Simulation summary

According to r2SCAN+rVV10, SrPdBi (No. 187) has an average QTAIM charge of Sr of 1.41 e, an average QTAIM charge of Pd of -0.80 e and an average QTAIM charge of Bi of -0.61 e. According to r2SCAN+U, Cs$_2$LiMnO$_4$ (No. 36) has an average QTAIM charge of Cs of 0.86 e, an average QTAIM charge of Li of 0.89 e, an average QTAIM charge of Mn of 1.94 e and an average QTAIM charge of O of -1.14 e.